amorphous Al2O3 on amorphous In3GaZn2O8, O vacancy (charge 0; 5.2 Å into the amorphous In3GaZn2O8 from the interface; nearest its centre are Zn at 1.5 Å, Zn at 1.8 Å and In at 2.0 Å) in a stack by PBEsol on HSE06 geometries (remark: atoms' shifts narrowly missed their lab check; one small model of the interface) → initial-state Zn 2p BE with the defect minus that without it, for one atom 1.5 Å from the defect center 0.83 eV, initial-state Zn 2p BE with the defect minus that without it, for one atom 1.8 Å from the defect center 0.56 eV, initial-state In 3d BE with the defect minus that without it, for one atom 2.0 Å from the defect center 0.30 eV, initial-state O 1s BE with the defect minus that without it, for one atom 2.6 Å from the defect center 0.24 eV, initial-state In 3d BE with the defect minus that without it, for one atom 2.6 Å from the defect center 0.21 eV, initial-state O 1s BE with the defect minus that without it, for one atom 2.7 Å from the defect center 0.26 eV